Computed values

Formula & Case & Theory & Remark & Arrhenius E$_a$ for molecular desorption at 250 °C [eV] & 150 °C rate constant for desorption as the intact molecule, as log10(k/s⁻¹) & 250 °C rate constant for desorption as the intact molecule, as log10(k/s⁻¹) & 350 °C rate constant for desorption as the intact molecule, as log10(k/s⁻¹) & 450 °C rate constant for desorption as the intact molecule, as log10(k/s⁻¹) \\
\hline
amorphous SiO$_2$ with 4.1 OH/nm² & triethylaluminium adsorbed, 1.45 nm² periodic slab model & transition-state theory on optB88-vdW//r2SCAN+rVV10 & not checked against measurements; one patch of a glass that a learned potential made; the slab has a lower form & 1.14 & 6.2 & 8.8 & 10.6 & 11.8 \\